Relaxed structures from a DFT study of interstitial Zn at the perfect screw dislocation in GaAs (F-43m)

They can include metastable forms and reference structures, such as a clean host or a free molecule. Learned potentials proposed many of the starting structures, and made any amorphous part.

The defect in the dipole's cell (As288Ga288Zn, charge -1, net moment 1 μB), relaxed in r2SCAN:
577
Lattice="21.2493 -19.6576 2.0034 20.655 19.6576 -2.0062 0 0 16.0337" pbc="T T T"
Ga 30.11 10.25 -0.997
As 27.773 9.494 -0.789
Ga 13.834 6.888 -0.669
As 13.838 9.344 -0.733
As 25.465 6.196 -0.571
Ga 16.151 10.179 -0.592
Ga 23.124 10.264 -0.582
As 16.148 12.636 -0.553
Ga 25.432 13.56 -0.615
As 18.509 6.124 -0.501
Ga 20.818 6.967 -0.49
As 20.81 9.422 -0.534
As 23.115 12.719 -0.517
Ga 18.457 13.477 -0.473
Ga 18.538 3.67 -0.35
As 18.431 15.931 -0.323
Ga 20.732 16.785 -0.297
Ga 16.425 0.377 -0.031
Ga 23.276 0.446 0.039
Ga 40.753 0.403 0.009
As 20.644 19.233 -0.025
Ga 5.753 0.479 0.106
As 25.698 -3.649 0.424
Ga 14.126 -2.953 0.389
As 5.683 2.925 0.384
Ga 35.986 3.609 0.402
Ga 28.017 -2.82 0.527
As 33.667 2.741 0.547
Ga 7.993 3.73 0.626
As 11.856 -3.871 0.713
As 7.998 6.188 0.738
Ga 11.816 -6.285 0.772
As 30.399 -6.948 0.866
Ga 31.298 6.985 0.858
As 10.332 9.406 0.994
As 31.298 9.435 0.956
As 9.463 -6.957 1.11
As 28.947 6.297 1.142
Ga 10.327 6.944 1.067
Ga 32.722 -6.181 1.191
As 32.721 -3.716 1.248
Ga 28.973 3.884 1.177
Ga 12.66 10.185 1.223
As 12.728 2.785 1.329
Ga 26.609 10.308 1.261
As 26.617 12.761 1.347
As 15.017 6.091 1.379
Ga 24.293 7.013 1.438
As 17.323 9.381 1.428
As 24.295 9.467 1.409
Ga 14.97 13.46 1.435
Ga 7.048 -2.765 1.52
Ga 15.031 3.631 1.524
As 21.987 6.163 1.525
Ga 17.329 6.924 1.479
Ga 19.635 10.22 1.472
As 19.624 12.675 1.523
Ga 21.935 13.516 1.514
As 4.743 -3.639 1.574
Ga 35.041 -2.926 1.57
As 26.704 2.949 1.592
As 10.706 -0.562 1.661
As 19.714 2.853 1.692
Ga 22.011 3.709 1.677
As 21.9 15.968 1.674
As 34.96 -0.482 1.881
Ga 12.947 0.366 1.908
As 17.523 -0.453 2.031
Ga 2.266 0.437 2.007
Ga 19.806 0.407 2.002
Ga 37.263 0.368 1.976
As 24.497 -0.361 2.093
As 6.934 -0.329 2.068
Ga 26.815 0.509 2.08
Ga 30.593 0.832 2.179
As 20.015 -16.805 2.276
Ga 22.316 -15.952 2.298
As 22.227 -3.673 2.321
Ga 17.578 -2.903 2.288
As 22.286 -13.498 2.44
As 15.28 -3.752 2.406
Ga 24.538 -2.817 2.386
As 37.179 2.811 2.355
Ga 4.533 3.728 2.406
Ga 17.632 -12.74 2.478
Ga 24.597 -12.661 2.52
As 17.626 -10.281 2.538
Ga 19.94 -9.438 2.494
As 19.934 -6.98 2.453
Ga 15.288 -6.202 2.536
Ga 22.245 -6.132 2.465
As 15.315 -13.582 2.568
As 24.592 -10.202 2.556
As 26.902 -6.902 2.629
Ga 10.623 -2.899 2.637
Ga 12.976 -9.464 2.743
Ga 26.903 -9.358 2.693
As 29.223 -3.613 2.662
As 9.174 3.043 2.702
Ga 32.507 3.697 2.678
As 12.978 -7.021 2.767
Ga 29.226 -6.086 2.808
As 32.495 6.147 2.79
Ga 9.042 0.635 2.999
Ga 30.116 10.269 3.016
As 30.16 3.042 3.097
As 11.52 6.116 3.136
As 33.906 -7.018 3.218
Ga 8.294 -6.082 3.181
Ga 31.542 -2.877 3.215
Ga 11.528 3.649 3.227
Ga 27.766 7.049 3.198
As 27.781 9.495 3.23
Ga 13.838 6.92 3.338
As 13.831 9.382 3.27
As 8.317 -3.616 3.364
As 25.462 6.206 3.432
Ga 16.149 10.196 3.413
Ga 23.119 10.261 3.432
As 16.139 12.653 3.449
Ga 25.429 13.555 3.4
As 18.502 6.117 3.507
Ga 20.811 6.964 3.52
As 20.806 9.418 3.475
As 23.113 12.714 3.492
Ga 18.452 13.488 3.534
As 36.198 -3.743 3.579
Ga 3.549 -2.836 3.643
As 16.223 2.813 3.587
Ga 25.483 3.753 3.573
Ga 38.503 -2.902 3.697
As 23.185 2.895 3.7
Ga 18.526 3.662 3.656
As 18.421 15.943 3.681
Ga 20.726 16.791 3.713
As 31.654 -0.507 3.81
As 13.984 -0.484 4.023
As 38.427 -0.453 3.962
As 3.385 -0.396 3.983
As 20.983 -0.417 4.029
Ga 16.288 0.373 3.964
Ga 23.267 0.447 4.02
Ga 33.887 0.363 3.989
Ga 40.726 0.398 4.01
As 20.64 19.239 3.988
Ga 5.655 0.433 4.071
As 28.102 -0.285 4.22
As 23.476 -16.771 4.284
Ga 18.831 -15.996 4.31
As 18.744 -3.72 4.31
Ga 21.043 -2.868 4.289
Ga 18.766 -6.174 4.448
As 25.722 -3.632 4.446
Ga 14.082 -2.926 4.386
As 5.714 2.905 4.388
Ga 35.997 3.636 4.42
As 18.805 -13.54 4.462
As 25.761 -13.473 4.531
Ga 21.117 -12.697 4.454
As 21.107 -10.239 4.501
Ga 23.422 -9.398 4.545
As 16.458 -7.012 4.53
As 23.415 -6.939 4.495
Ga 14.165 -12.737 4.617
Ga 16.465 -9.464 4.558
Ga 25.73 -6.093 4.596
Ga 28.028 -2.741 4.573
As 33.698 2.786 4.561
Ga 28.072 -12.643 4.71
As 14.154 -10.29 4.701
As 28.074 -10.191 4.72
As 11.755 -3.663 4.693
Ga 8.006 3.83 4.682
Ga 11.77 -6.135 4.766
As 7.987 6.255 4.761
Ga 30.402 -9.413 4.948
As 30.404 -6.954 4.87
Ga 31.295 6.955 4.867
As 10.335 9.416 5.003
As 31.29 9.413 4.961
As 9.457 -6.929 5.128
As 28.954 6.209 5.138
Ga 10.334 6.954 5.076
Ga 32.739 -6.214 5.196
As 32.735 -3.778 5.242
Ga 28.941 3.771 5.24
Ga 12.658 10.199 5.245
As 12.724 2.74 5.344
Ga 26.608 10.293 5.278
As 15.012 6.076 5.378
Ga 24.291 7.002 5.45
As 17.32 9.38 5.429
As 24.291 9.457 5.42
As 26.61 12.746 5.364
Ga 14.97 13.46 5.449
Ga 7.066 -2.802 5.509
Ga 9.07 0.516 5.543
Ga 15.02 3.611 5.532
As 21.982 6.16 5.532
Ga 17.322 6.92 5.485
Ga 19.633 10.222 5.478
As 19.628 12.679 5.525
Ga 21.941 13.524 5.521
As 4.751 -3.653 5.581
Ga 35.025 -2.923 5.59
Zn 30.217 0.426 5.611
As 26.637 2.927 5.587
As 19.702 2.851 5.695
Ga 22.001 3.706 5.678
As 21.916 15.979 5.675
As 17.495 -0.458 5.988
As 35.013 -0.479 5.966
As 6.853 -0.384 6.007
Ga 12.822 0.305 6.027
Ga 2.285 0.434 6.046
Ga 19.778 0.402 5.971
Ga 37.289 0.367 6.018
Ga 26.662 0.473 5.974
As 24.39 -0.389 6.089
As 19.999 -16.81 6.285
Ga 22.306 -15.965 6.306
As 22.203 -3.687 6.333
Ga 17.555 -2.906 6.282
As 22.285 -13.508 6.449
As 15.257 -3.752 6.394
Ga 24.507 -2.84 6.384
As 37.178 2.81 6.37
Ga 4.539 3.719 6.387
Ga 17.633 -12.732 6.49
Ga 24.598 -12.67 6.531
Ga 19.936 -9.439 6.506
As 19.924 -6.983 6.465
Ga 15.275 -6.203 6.533
Ga 22.234 -6.143 6.475
As 15.321 -13.565 6.585
As 17.624 -10.276 6.551
As 24.587 -10.214 6.564
As 26.898 -6.936 6.638
As 9.168 2.83 6.633
Ga 12.962 -9.463 6.722
Ga 26.905 -9.392 6.7
As 12.957 -7.011 6.722
As 29.228 -3.672 6.671
Ga 32.417 3.602 6.659
Ga 29.221 -6.126 6.818
Ga 10.63 -2.928 6.824
As 32.462 6.076 6.798
As 10.718 -0.515 6.941
As 30.144 2.672 6.997
Ga 30.106 10.241 7.024
As 11.505 6.083 7.138
Ga 8.277 -6.079 7.206
Ga 31.563 -3.007 7.226
Ga 11.471 3.609 7.193
Ga 27.777 6.992 7.2
As 27.781 9.446 7.234
As 33.901 -7 7.253
Ga 13.83 6.884 7.338
As 13.836 9.343 7.265
As 8.293 -3.624 7.406
As 31.59 -0.606 7.403
As 25.459 6.181 7.442
Ga 16.148 10.179 7.419
Ga 23.119 10.266 7.439
Ga 25.434 13.568 7.41
As 18.502 6.12 7.513
Ga 20.81 6.966 7.527
As 20.806 9.422 7.482
As 16.147 12.636 7.451
As 23.116 12.722 7.501
Ga 18.457 13.478 7.538
As 36.197 -3.743 7.592
Ga 3.57 -2.823 7.648
As 16.226 2.806 7.6
Ga 25.461 3.726 7.592
Ga 38.501 -2.903 7.711
As 23.157 2.887 7.709
Ga 18.52 3.665 7.663
As 18.435 15.932 7.68
Ga 20.738 16.786 7.712
As 14.128 -0.498 8.029
As 38.433 -0.455 7.996
As 3.507 -0.38 7.995
As 20.906 -0.425 8.032
Ga 33.763 0.338 7.998
Ga 16.377 0.363 7.979
Ga 23.186 0.441 8.021
Ga 40.721 0.4 8.024
As 20.663 19.235 7.968
As 27.768 -0.432 8.118
Ga 5.827 0.471 8.133
As 23.477 -16.771 8.292
Ga 18.827 -15.997 8.325
As 18.712 -3.724 8.314
Ga 21.012 -2.875 8.294
Ga 14.095 -2.94 8.403
As 5.697 2.913 8.4
Ga 35.963 3.618 8.423
As 18.803 -13.543 8.47
As 25.766 -13.481 8.542
Ga 21.114 -12.704 8.46
As 21.101 -10.25 8.509
As 16.432 -7.016 8.538
As 23.398 -6.963 8.503
Ga 18.743 -6.178 8.456
As 25.665 -3.689 8.453
Ga 14.126 -12.752 8.625
Ga 16.441 -9.471 8.567
Ga 23.414 -9.416 8.554
Ga 25.711 -6.137 8.601
Ga 27.97 -2.86 8.554
As 33.643 2.77 8.568
Ga 8.025 3.661 8.632
As 14.12 -10.289 8.704
As 28.076 -10.194 8.747
As 11.821 -3.834 8.743
Ga 28.077 -12.646 8.755
Ga 11.805 -6.249 8.786
As 8.013 6.137 8.758
As 30.408 -6.959 8.887
Ga 31.281 6.916 8.862
Ga 30.407 -9.421 8.966
Ga 29.983 -0.063 9.043
As 10.336 9.385 9.012
As 31.281 9.382 8.968
As 9.46 -6.962 9.13
Ga 28.957 3.616 9.126
As 28.961 6.099 9.126
Ga 10.331 6.922 9.082
Ga 32.731 -6.19 9.243
Ga 12.67 10.146 9.239
As 32.721 -3.729 9.331
As 12.708 2.752 9.344
Ga 26.609 10.279 9.272
As 15.008 6.076 9.389
As 17.318 9.373 9.44
As 24.29 9.453 9.424
As 26.611 12.736 9.363
Ga 15.007 3.611 9.536
As 21.978 6.157 9.541
Ga 17.32 6.914 9.494
Ga 24.29 6.998 9.452
Ga 19.63 10.215 9.487
As 19.622 12.671 9.535
Ga 14.985 13.438 9.451
Ga 21.932 13.516 9.529
As 4.758 -3.632 9.597
Ga 35.033 -2.936 9.611
Ga 7.068 -2.75 9.555
As 26.637 2.853 9.579
As 19.693 2.847 9.708
Ga 21.99 3.703 9.692
As 21.902 15.968 9.686
As 10.657 -0.619 9.835
Ga 12.878 0.318 9.945
As 34.948 -0.485 9.964
Ga 2.292 0.435 10.006
Ga 19.757 0.399 10.015
Ga 26.568 0.4 10.031
Ga 37.252 0.375 10.026
As 17.474 -0.46 10.051
As 24.303 -0.417 10.074
As 6.997 -0.319 10.129
As 20.007 -16.808 10.294
Ga 22.313 -15.958 10.316
As 22.178 -3.705 10.335
Ga 17.552 -2.91 10.306
As 15.254 -3.756 10.422
Ga 24.475 -2.857 10.39
As 37.169 2.818 10.373
Ga 4.544 3.721 10.421
As 22.284 -13.503 10.457
Ga 17.622 -12.743 10.495
Ga 24.598 -12.67 10.536
Ga 19.927 -9.449 10.51
As 19.912 -6.995 10.467
Ga 22.22 -6.156 10.48
As 15.304 -13.579 10.585
As 17.613 -10.287 10.553
As 24.592 -10.21 10.572
As 26.908 -6.912 10.649
Ga 15.267 -6.207 10.556
Ga 26.907 -9.369 10.711
As 29.257 -3.627 10.683
Ga 10.626 -2.883 10.744
Ga 32.485 3.638 10.703
Ga 12.954 -9.483 10.756
As 12.956 -7.033 10.779
Ga 29.242 -6.105 10.83
As 9.178 2.988 10.756
As 32.468 6.101 10.815
Ga 30.11 10.235 11.024
As 33.931 -7.067 11.235
Ga 8.283 -6.098 11.201
Ga 9.123 0.593 11.219
As 30.12 3.007 11.188
Ga 11.52 3.629 11.241
As 11.521 6.098 11.158
Ga 27.786 6.971 11.178
As 27.785 9.434 11.224
As 13.837 9.355 11.291
As 8.311 -3.64 11.402
Ga 31.584 -2.948 11.372
Ga 29.915 0.603 11.365
As 25.465 6.176 11.438
Ga 13.84 6.898 11.356
Ga 16.151 10.18 11.431
Ga 23.115 10.253 11.446
Ga 25.421 13.549 11.408
As 18.496 6.109 11.525
Ga 20.806 6.956 11.537
As 20.801 9.412 11.491
As 16.149 12.636 11.467
As 23.107 12.708 11.508
As 36.23 -3.764 11.587
As 16.209 2.801 11.608
Ga 25.475 3.723 11.573
Ga 18.458 13.479 11.55
Ga 38.529 -2.908 11.709
Ga 3.55 -2.833 11.654
As 23.17 2.883 11.71
Ga 18.516 3.652 11.679
As 18.434 15.934 11.696
Ga 20.734 16.79 11.726
As 38.48 -0.456 11.961
As 3.39 -0.394 11.997
As 20.929 -0.43 12.045
Ga 16.265 0.361 12.01
Ga 23.194 0.439 12.038
Ga 40.766 0.403 12.008
As 20.649 19.239 11.997
As 13.949 -0.493 12.086
As 27.799 -0.357 12.092
Ga 5.663 0.431 12.085
Ga 33.936 0.379 12.07
As 23.485 -16.774 12.295
Ga 18.827 -15.997 12.327
As 18.726 -3.732 12.325
Ga 21.021 -2.88 12.308
Ga 14.081 -2.931 12.422
As 31.726 -0.614 12.377
As 5.714 2.902 12.414
Ga 36.001 3.639 12.441
As 18.801 -13.542 12.477
As 25.763 -13.48 12.547
Ga 21.114 -12.7 12.468
As 21.102 -10.244 12.515
As 16.445 -7.025 12.544
As 23.404 -6.949 12.508
Ga 18.752 -6.184 12.466
As 25.682 -3.652 12.451
Ga 27.99 -2.8 12.545
Ga 14.14 -12.76 12.635
Ga 16.451 -9.477 12.574
Ga 23.416 -9.406 12.558
Ga 25.717 -6.11 12.606
As 33.694 2.794 12.606
Ga 28.08 -12.666 12.719
As 14.138 -10.31 12.714
As 28.076 -10.211 12.735
Ga 8.003 3.831 12.7
Ga 11.766 -6.175 12.802
As 11.764 -3.71 12.751
As 7.985 6.254 12.782
As 30.411 -6.979 12.892
Ga 31.286 6.951 12.883
Ga 30.403 -9.436 12.964
As 10.336 9.407 13.024
As 31.289 9.407 12.978
As 9.45 -6.962 13.14
Ga 10.333 6.947 13.091
Ga 32.768 -6.32 13.223
Ga 28.906 3.795 13.226
As 28.942 6.228 13.181
As 32.815 -3.903 13.295
Ga 12.669 10.163 13.271
Ga 26.607 10.277 13.266
As 12.712 2.728 13.384
As 15.008 6.066 13.404
As 24.292 9.446 13.429
As 26.602 12.731 13.365
Ga 7.055 -2.818 13.519
As 21.986 6.155 13.548
Ga 17.32 6.912 13.505
Ga 24.298 6.99 13.458
As 17.319 9.372 13.451
Ga 19.632 10.216 13.497
As 19.626 12.673 13.546
Ga 14.984 13.438 13.468
Ga 21.937 13.52 13.537
As 4.738 -3.657 13.598
Ga 35.084 -2.964 13.605
As 26.628 2.931 13.603
Ga 15.018 3.599 13.559
As 19.713 2.848 13.717
Ga 22.015 3.701 13.701
As 21.906 15.975 13.696
Ga 9.003 0.576 13.762
As 35.16 -0.51 13.946
As 17.516 -0.462 14.017
Ga 19.798 0.401 14.015
Ga 37.401 0.378 14.023
Ga 26.632 0.495 14.018
As 6.802 -0.4 14.061
As 24.37 -0.385 14.074
Ga 12.844 0.315 14.134
Ga 2.282 0.439 14.052
As 20.01 -16.807 14.295
Ga 22.314 -15.96 14.316
As 22.201 -3.687 14.346
Ga 17.568 -2.909 14.31
As 15.272 -3.763 14.414
Ga 24.502 -2.831 14.399
As 37.202 2.813 14.379
Ga 4.534 3.73 14.403
As 22.287 -13.505 14.462
Ga 17.633 -12.732 14.506
Ga 24.599 -12.666 14.543
Ga 19.936 -9.439 14.52
As 19.925 -6.984 14.479
Ga 22.234 -6.141 14.49
As 15.319 -13.564 14.603
As 17.623 -10.277 14.565
As 24.587 -10.211 14.578
As 26.895 -6.932 14.646
Ga 15.281 -6.214 14.555
Ga 12.966 -9.484 14.742
Ga 26.904 -9.39 14.708
As 12.968 -7.038 14.746
As 29.218 -3.67 14.657
As 9.157 2.89 14.698
Ga 32.461 3.657 14.72
Ga 29.219 -6.13 14.826
As 32.469 6.119 14.825
Ga 10.615 -3.015 14.86
As 31.713 -0.633 14.877
As 10.69 -0.586 15.105
Ga 8.271 -6.109 15.211
Ga 31.565 -3.058 15.18
As 30.105 2.985 15.154
Ga 11.478 3.632 15.227
As 11.505 6.098 15.161
Ga 27.759 7.058 15.212
As 33.922 -7.048 15.284
As 8.272 -3.654 15.418
As 36.226 -3.767 15.616
As 16.242 2.813 15.623
Ga 25.487 3.741 15.623
Ga 38.524 -2.912 15.727
Ga 3.555 -2.824 15.662
As 23.189 2.891 15.735
Ga 33.843 0.32 15.875
Ga 29.958 0.665 15.887
As 38.482 -0.463 16.012
As 3.456 -0.381 16.019
As 14.183 -0.506 16.064
As 20.976 -0.413 16.069
As 27.787 -0.381 16.06
As 23.476 -16.766 16.307
Ga 18.846 -15.988 16.338
As 18.739 -3.718 16.336
Ga 21.041 -2.864 16.321
As 18.812 -13.535 16.484
Ga 21.122 -12.695 16.475
As 21.109 -10.24 16.523
As 23.411 -6.944 16.517
Ga 18.76 -6.173 16.475
As 25.763 -13.47 16.557
Ga 14.142 -12.74 16.647
Ga 16.455 -9.468 16.585
Ga 23.422 -9.4 16.569
As 16.45 -7.014 16.556
Ga 25.724 -6.107 16.611
As 14.134 -10.283 16.727
Ga 28.067 -12.623 16.762
As 28.071 -10.176 16.758
Ga 30.405 -9.412 16.978
